Computed values

the reaction Ru(C6H6)(chd)* → Ru(cyclo[CH2CHCHCHCHCH])(C6H6)* + H* on Ru(0001) precovered with 7.5 NH per nm² (1.59 nm² cell, chd: 1,3-cyclohexadiene) was studied in RPBE//rev-vdW-DF2 (remark: any barrier to entering the layer is left out), where its energy of the transition state relative to the gas-phase reactant equals 1.80 eV.
Within HSE06 on r2SCAN+rVV10 geometries, layered hexagonal (held flat) GaN with Lu on 8.33% of the cation sites (clamped to the wurtzite phase's (0001) plane at -1% biaxial strain, one quasi-random Ga44Lu4N48 cell) (remark: not checked against measurements) is found to have a highest filled level relative to the wurtzite film's (aligned at the anions) of 0.19 eV and a lowest empty level relative to the wurtzite film's (aligned at the anions) of 0.10 eV.